First-principles data

[hybrid DFT (HSE06)] C_i near the SiO2/4H-SiC(11-20) interface, 0.9 Å into the amorphous SiO2 from interface 1, bonded to 1 C + 2 Si at charge +2, bonded to 1 C + 2 Si at charge -2 (remark: one site in one model; includes a wider rearrangement of the stack; the defect moves or rebonds away from this site; not converged with the cell's size; this method missed its lab check): (-1/-2) charge transition level above the VBM of 4H-SiC = 2.89 eV, (-1/-2) level below EC of 4H-SiC = 0.25 eV, E(-1/-2) − EV, with EV of amorphous SiO2 = 5.28 eV, Ec − E(-1/-2), amorphous SiO2 = 2.20 eV